First-principles data

* HfSnO4 (space group I4_1md), at 15 GPa: revTPSS hole effective mass (harmonic mean over directions) 1.647 m₀
* ordered ZnS0.8Se0.2 (space group R3m), at 6 GPa: DFT (PBEsol) hole effective mass (harmonic mean over directions) 0.395 m₀
* NaSbF6 (space group Fm-3m): DFT (PBEsol) (remark: doubtful) hole effective mass (harmonic mean over directions) 5.300 m₀
* ordered PbZr0.5Hf0.5O3 (space group R3m): DFT (PBE) (remark: doubtful) hole effective mass (harmonic mean over directions) 0.930 m₀
* ordered Na0.5Li0.5TaS3 (space group R3): DFT (PBE) hole effective mass (harmonic mean over directions) 1.019 m₀
* Cu2AlGaS4 (space group I-4), -2% biaxial strain in the (001) plane: DFT (PBE) hole effective mass (harmonic mean over directions) 0.529 m₀, E_strain 4.607 meV atom⁻¹, ⟨σ_∥⟩ (tension positive) -1.986 GPa
* ordered In0.5Ga0.5S0.125Se0.875 (space group P3m1): PBE+D3(BJ) hole effective mass (harmonic mean over directions) 0.165 m₀
* TlInSeTe (space group Ima2), +1% biaxial strain in the (010) plane: DFT (PBEsol) hole effective mass (harmonic mean over directions) 0.323 m₀, E_strain 0.791 meV atom⁻¹, ⟨σ_∥⟩ (tension positive) 0.543 GPa
* ScGaSi2O7 (space group C2): DFT (PBEsol) hole effective mass (harmonic mean over directions) 2.117 m₀
* ordered In0.5Al0.5N (space group P3m1): DFT (PBEsol) hole effective mass (harmonic mean over directions) 0.470 m₀, G_H 73.24 GPa, Hill-averaged Young's modulus 190.9 GPa, elastic stiffness coefficient c11 260.9 GPa, elastic stiffness coefficient c12 109.4 GPa
* Ca2AlTaO6 (space group P4/mmm): DFT (PBEsol) (remark: doubtful) hole effective mass (harmonic mean over directions) 1.176 m₀
* K3Sb2Cl9 (space group P321): DFT-LDA hole effective mass (harmonic mean over directions) 0.914 m₀
* SnSi6C7 (space group R3m), +2% biaxial strain in the (0001) plane, other dimensions held: GFN1-xTB (tight binding) hole effective mass (harmonic mean over directions) 1.052 m₀
* ZrSSe, 2D slab, on the lattice of SnSSe: DFT (PBE) hole effective mass (harmonic mean over directions) 0.216 m₀
* ordered Hf0.25Zr0.75O2 (space group P-4m2), +1.6% uniaxial strain along [110]: DFT (PBEsol) (remark: doubtful) hole effective mass (harmonic mean over directions) 1.428 m₀
* ordered Ga0.5Al0.5P0.25As0.75 (space group P-4m2), -1% biaxial strain in the (001) plane: r2SCAN meta-GGA hole effective mass (harmonic mean over directions) 0.230 m₀, E_strain 1.742 meV atom⁻¹, ⟨σ_∥⟩ (tension positive) -1.294 GPa
* ordered W0.5Mo0.5SeTe (space group P3m1), +1.5% uniaxial strain along [11-20], other dimensions held: DFT-LDA hole effective mass (harmonic mean over directions) 1.057 m₀
* thortveitite-type Mg2As2O7, +2% uniaxial strain along [100]: DFT (PBE) (remark: doubtful) hole effective mass (harmonic mean over directions) 2.750 m₀
* LiInS2 (space group P3m1): PBEsol+D3(BJ) hole effective mass (harmonic mean over directions) 0.781 m₀
* KScHf2O6 (space group I-42m): DFT-LDA hole effective mass (harmonic mean over directions) 1.187 m₀
* LaScO3 (space group P3m1), on the lattice of GdScO3: DFT (PBE) (remark: doubtful) hole effective mass (harmonic mean over directions) 1.937 m₀
* IF3 (space group Cmc2_1), +3% shear strain between [001] and [010]: DFT-LDA hole effective mass (harmonic mean over directions) 1.409 m₀
* LiBaGaP2 (space group I-4m2), -2% uniaxial strain along [001]: GLLB-SC hole effective mass (harmonic mean over directions) 0.314 m₀
* PbGeI4 (space group C2/m): GLLB-SC hole effective mass (harmonic mean over directions) 0.773 m₀
* SrCa2F6 (space group I4/mmm), +2% biaxial strain in the (001) plane, other dimensions held: DFT-LDA hole effective mass (harmonic mean over directions) 1.892 m₀, E_strain 7.521 meV atom⁻¹, ⟨σ_∥⟩ (tension positive) 4.292 GPa
* InCu7O4 (space group C2/m): PBE+D4 hole effective mass (harmonic mean over directions) 1.378 m₀
* Al2BP3 (space group P3m1): r2SCAN meta-GGA hole effective mass (harmonic mean over directions) 0.414 m₀
* Al2S3 (space group Cc): DFT (PBEsol) hole effective mass (harmonic mean over directions) 1.388 m₀
* pyrite-type MgTe2 (space group Pa-3), +3% biaxial strain in the (111) plane: DFT-LDA (remark: doubtful) hole effective mass (harmonic mean over directions) 0.451 m₀
* Al3P2As (space group Imm2): DFT (PBE) hole effective mass (harmonic mean over directions) 0.309 m₀, G_H 44.62 GPa, Hill-averaged Young's modulus 112.3 GPa, Poisson's ratio from the Hill-averaged bulk and shear moduli 0.258, empirical-model Hv 6.738 GPa
* MnGa2O4 (space group Fd-3m): WC (remark: not the ground state; doubtful) hole effective mass (harmonic mean over directions) 0.762 m₀
* cubic perovskite CaSnO3: DFT-LDA (remark: doubtful) hole effective mass (harmonic mean over directions) 0.991 m₀